Simulation summary

formula; system; functional; remark; greatest recoil energy of any of the slab's O atoms [eV]; greatest recoil energy of any of the slab's Hf atoms [eV]; greatest recoil energy of any of the slab's F atoms [eV]
fluorinated (1̄11) surface of monoclinic HfO₂ with 18.3 fluorine atoms per square nanometer; one impact of a neutral 25 eV Xe atom, normal incidence, impact parameter 1.14 Å to F (1.0 Å above the top) and 1.30 Å to Hf (0.5 Å below the top), slab at 0 K; r2SCAN molecular dynamics; "the total energy wasn't well conserved; one trajectory, not a mean"; 0.70; 3.75; 2.46